With r2SCAN, we obtain for the (210) surface of NaLi7I8 (space group Fm-3m) a surface formation energy of 0.2 J m⁻².

Calculations on the (110) surface of Ni2RhIn3 (space group Cmmm) (no spin) with r2SCAN yield a surface formation energy of 1.3 J m⁻².

Calculations on the (0001) surface of WRe3C2 (space group P-6m2) with r2SCAN yield a surface formation energy of 3.7 J m⁻².

With r2SCAN, we obtain for the (102) surface of paramontroseite VO2 (space group Pnma) a surface formation energy of 0.6 J m⁻².